Simulation summary

## Br/Mo(100) with 5.1 Br atoms nm⁻² adsorbed on the originally clean surface, removal of one surface atom as Mo(g), 0.79 nm² supercell
rev-vdW-DF2//r²SCAN+rVV10 results
remark: not checked against measurements; an upper bound; r2SCAN+rVV10's magnetism here may be an artefact
removal energy (at the easiest site found, with any ligands taken from the surface): 7.06 eV

## CoSi2 (No. 225), Ga substitutional on Co (GaCo)
RPBE on r²SCAN geometries results
remark: not checked against measurements
solution energy (against bulk Ga and bulk Co): 2.24 eV

## hydrogen interstitial defect in a-In-Ga-O, In/Ga = 1/2, simulation cell of 180 atoms, sample ID 7, Fermi level at the conduction band bottom, energies vs. ½H2
HSE06 (relaxed in HSE06) results
remark: a learned potential made the glass; not checked against measurements
formation energy at the most stable site (charge +1): -0.93 eV

## a-SiO2 slab with a trimethylsilyloxy surface density of 2.1/nm² and a surface OH density of 2.1/nm², etch step (*O)3Si(OSi(CH3)3) + HF(g) + HF(g) → (*O)3SiF + HF(g) + Si(CH3)3(OH)(g) (HF replacing OSi(CH3)3, with a second HF as the proton's relay), reaction site: Si, initial bonds to O: 1.59, 1.61, 1.65 and 1.65 Å, bond broken: 1.59 Å, cell area: 1.45 nm²
rev-vdW-DF2//r²SCAN+rVV10 results
remark: r2SCAN+rVV10 missed its lab check on barriers; one patch of a glass that a learned potential made; one site of one small amorphous model
activation barrier (from the adsorbed state): 0.82 eV
transition-state energy (relative to the separated reactants): -0.09 eV
overall barrier (largest rise from any state to a later one, desorption included): 1.03 eV

## reconstructed m-HfO2(001) (initially bare) with 2.8 per nm² of O→2 Cl substitutions, recoil ejection of HfCl from the surface, one trajectory at a recoil energy of 17.78 eV, collective outward-normal kick to HfCl including bridging ligands, 4 Hf-O, 1 Hf-Cl and 1 Cl-Hf surface bonds, Hf 3.39 Å below the highest atom, 1.06 nm² cell, 0 K, departing species defined as the kicked atoms and any ligands hanging on them, excluding any that split off
r²SCAN molecular dynamics results
remark: may be off, as the trajectory didn't conserve energy well
force pulling the departing fragment back (at 141.91 fs): 0.34 eV/Å
force pulling the departing fragment back (at 174.72 fs): -0.17 eV/Å
force pulling the departing fragment back (at 204.72 fs): 0.04 eV/Å
force pulling the departing fragment back (at 237.72 fs): -0.77 eV/Å
force pulling the departing fragment back (at 267.72 fs): 1.65 eV/Å
force pulling the departing fragment back (at 305.36 fs): 0.28 eV/Å

## bare Ir(111) substrate, ordered monolayer of the thiol C11H24S (R-SH → RS* + ½ H2, R = undecyl)
r²SCAN+rVV10 on rev-vdW-DF2 geometries results
remark: this kind of calculation missed its lab check
packing density with the lowest energy per molecule (out of 3.93, 4.49 and 5.24): 3.93 molecules/nm²

## SnF4 (001) surface, reaction Sn(tfac)3* + F* + Htfac(g) → Sn(tfac)4* + HF(g) (tfac = trifluoroacetylacetonate) at a top Sn atom (originally bonded to 6 F), 1.65 nm² supercell
HSE06-D3(BJ)//r²SCAN+rVV10 results
remark: not checked against measurements; a state is an ion pair, not a neutral adsorbed molecule; a state may be metastable; crowded by its periodic images
reaction energy of the ligand's uptake: -0.07 eV

## NiSi (No. 62), Nb substitutional on Ni (NbNi), chemical potentials bounded by the elemental phases or spontaneous vacancy formation, competing compounds not considered
optB86b-vdW on r²SCAN geometries results
remark: not checked against measurements
solution energy (Ni-rich, Nb from bulk Nb): 1.82 eV
solution energy (Si-rich, Nb from bulk Nb): 0.84 eV

## cubic InP (No. 216), In on the P site (InP), charge +2, spin 1, about C3v symmetry, nucleus: In with 4 P at 2.54 to 2.57 Å, 6.49 Å from the atom with the most spin, mean of 6 alike
r²SCAN on HSE06 geometries results
remark: the ground state is unsure; the isotropic part lacks core polarization; in a test radical the isotropic part was over 25% off the all-electron value
isotropic ¹¹⁵In hyperfine coupling a: 20.7 MHz
axial ¹¹⁵In hyperfine coupling b (A∥ = a + 2b): 3.50 MHz

## wurtzite GaN, H-Sn pair (H_i–Sn_Ga), μ_tot(q = +2) = 0 μB, μ_tot(q = +1) = 1 μB, q = +2 in a metastable atomic configuration
DD-r²SCAN results
remark: one charge is never the lowest (negative U); the pair isn't bound at some charges; from an extrapolated curve; such values missed their lab check
relaxation energy (charge +1, from the geometry of charge +2): 1.65 eV

## amorphous ternary oxide containing gallium and zinc in a mole ratio of 1 to 1, O atom (neighbours Ga at 1.83 Å (which has 4 O), Ga at 1.85 Å (3 O), Zn at 1.99 Å (4 O); 3.44 Å from the defect) at an O vacancy holding one H (charge -1; as H on metal; the missing O was bonded to 2 Ga and 1 Zn; nearest metals Ga at 1.4 Å, Ga at 2.0 Å, Zn at 2.0 Å, Ga at 3.3 Å and Ga at 3.5 Å)
HSE06 on r²SCAN geometries results
remark: such values missed their lab check; a learned potential made the glass; metals trap two of the electrons; includes a lasting rearrangement of the glass
quadrupole coupling C_Q of ¹⁷O: 4.06 MHz
field-gradient asymmetry η: 0.15

## Al(C2H5)2(hfac) adsorbed on Al/Cu-terminated η2-CuAl(001) (axes b < c < a), hfac: hexafluoroacetylacetonate
detailed balance with unit sticking on optB88-vdW//rev-vdW-DF2 results
remark: the same calculation in rev-vdW-DF2 missed its lab check on binding energies
log10 of the desorption rate constant in s⁻¹ (200 °C): -13.1
log10 of the desorption rate constant in s⁻¹ (300 °C): -7.3
log10 of the desorption rate constant in s⁻¹ (400 °C): -3.3

## gaseous CoH(GeH3)Cp(CO)
ωB97X-D3(BJ) results
dipole moment: 2.86 D

## amorphous SiOCN with 11% H (modelled as Si40O40N18C10H14), reaction Si-O + HCl → Si-Cl + H-O of one molecule with one Si-O bond, at one 1.62 Å bond picked as typical, with the attacked Si bonded to 3 O and 1 N, and the leaving O to 2 Si at an angle of 120° to the bond
transition-state theory on r²SCAN+rVV10 results
remark: not checked against measurements; the glass is a bond-switching model; rough, as the saddle's unstable mode wasn't resolved; the attacked bond doesn't fully break; a higher saddle may lie on the way; no tunnelling or back reaction
log10 of the prefactor in s⁻¹ (including the zero-point term, 25 °C): 11.4
log10 of the rate constant in s⁻¹ (once the molecule is beside the bond, 400 °C): -3.1
log10 of the rate per bond in s⁻¹ (in equilibrium with the gas at 1 bar, 400 °C): -8.9
log10 of the prefactor in s⁻¹ (including the zero-point term, 400 °C): 11.9
log10 of the rate constant in s⁻¹ (once the molecule is beside the bond, 900 °C): 3.4
log10 of the rate per bond in s⁻¹ (in equilibrium with the gas at 1 bar, 900 °C): -2.7

## gaseous Sn(NHMe)(NEtMe), name: (ethylmethylamido)(methylamido)tin
binary-encounter-Bethe (BEB) theory on G0W0 levels//ωB97X-D3(BJ) results
remark: not checked against measurements
total electron-impact ionization cross section at 50 eV: 21.3 Å²
total electron-impact ionization cross section at 70 eV: 22.1 Å²
total electron-impact ionization cross section at 100 eV: 21.1 Å²
total electron-impact ionization cross section at 200 eV: 16.4 Å²
total electron-impact ionization cross section at 500 eV: 9.44 Å²
total electron-impact ionization cross section at 1000 eV: 5.68 Å²

## cubic ZnS (F-43m) with Al/(Al+Zn) = 3.12% (8.0×10²⁰ cm⁻³), without spin-orbit coupling, periodic arrangement of neutral dopant atoms, undoped bulk r2SCAN cell dimensions
TASK on r²SCAN geometries results
remark: the same calculation in HSE06 missed its lab check
rise of the absorption edge (undoped host with as many electrons in rigid bands): 0.983 eV
optical effective mass (undoped host with as many electrons in rigid bands): 0.488 m_e
unscreened plasma energy (undoped host with as many electrons in rigid bands): 1.50 eV